Calculated properties

formula, space group, method, result
La2PdGe2, #12, r2SCAN meta-GGA, ρλ figure of merit along the worst transport axis 117 ×10⁻¹⁶ Ω m²
manganese phosphorus trisulfide, #14, r2SCAN meta-GGA, electron effective mass for density of states calculations 3.0 m₀; conduction band effective density of states Nc at 300 K 1.3e+20 per cm³; energy distance to the next-lowest conduction band with the same spin orientation 0.09 eV; mh* 3.3 m₀; density-of-states mass md* for holes 4.0 m₀; effective density of states at the valence band edge at 300 K 2e+20 per cm³